Calculations on Co4GeSi3 (space group R3) with GGA-PBEsol yield an E_f of -0.59 eV per atom.

With SevenNet-l3i5 (machine-learned potential), we obtain for Si2N2O (space group Cmc21) an E_f of -1.67 eV per atom. As measured, it has a formation enthalpy of -925 kJ/mol (sinoite, 298.15 K).